Computed values

Task: estimate the r²SCAN result for rhombohedral MgAl2O4 (magnesium aluminum oxide) in R3m.
Answer: effective mass of electrons 0.46 m_0

Q: What does r²SCAN give for tetragonal Cu2YPrO2S2 in P4mm?
A: The effective mass of electrons is 0.41 m_0.

Task: estimate the r²SCAN result for trigonal MoNpTlO6 in P-31c.
Answer: effective mass of electrons 3.60 m_0

Q: What does r²SCAN+U give for rhombohedral MnHf4P6O24 in R-3?
A: The effective mass of electrons is 17.00 m_0.

Task: estimate the r²SCAN+U result for AcWO4 in C2/c.
Answer: effective mass of electrons 1.50 m_0

Task: estimate the r²SCAN result for monoclinic LuRaF5 in C2/c.
Answer: effective mass of electrons 0.46 m_0

Task: estimate the r²SCAN+rVV10 result for monoclinic SbAsTe3 in C2/m.
Answer: effective mass of electrons 0.21 m_0

Task: estimate the r²SCAN+rVV10 result for tetragonal AlCs4SbCl12 in P4/mmm.
Answer: effective mass of electrons 1.50 m_0